Computed values

With HSE06 ΔSCF on r2SCAN geometries, we obtain for B on Al's site next to S on N's site in wurtzite AlN [P63mc] (charge +1, atom: S with 1 B at 2.06 Å and 3 Al at 2.23 to 2.26 Å, part of the defect) (remark: such values missed their lab check, which had only other elements) a core-level S 2p binding-energy shift (relative to S on N's site at charge +1) of -0.13 eV.

Calculations on a vacancy of Zn next to a vacancy of Zn in zinc-blende ZnS [F-43m] (charge -2, atom: S with 3 Zn at 2.25 to 2.28 Å, 2.2 Å from the defect) with HSE06 ΔSCF on r2SCAN geometries (remark: such values missed their lab check, which had only other elements) yield a core-level S 2p binding-energy shift (relative to the perfect crystal) of -1.72 eV.